First-principles data

* AlCo3Mn2 [Cmmm]: r²SCAN cell parameter a 3.990 Å, cell parameter along the b axis 11.99 Å, lattice parameter c 2.858 Å, density 7.619 g/cc, average nearest-neighbour interatomic distance 2.448 Å, minimum nearest-neighbour distance 2.442 Å